Compound & Symmetry & Case & Theory & N(E) within ~0.2 eV of E_F [states/eV per atom] \\
\hline
Sc3Cu4Si2 & P-62m & (10-10) slab, 5.5 Å thick film & HSE06 & 0.485 \\
ZrNb3Al2C2 & P3m1 & (11-20) slab, 6.3 Å thick film & r2SCAN & 0.630 \\